First-principles data

AuPb in P63/mmc, on the lattice of AuSn | HSE06 | computed band gap: 0.00 eV
Nb6Mo5Ti in #71 | r2SCAN | V/N: 16.8 Å³ per atom
lithium hexafluorohafnate in #162 | PBEsol | static εr: 9.3
K2AgAuSe2 in #12 | HSE06 | computed lowest direct bandgap: 3.072 eV | hole effective mass mh* harmonically averaged over directions: 0.853 mₑ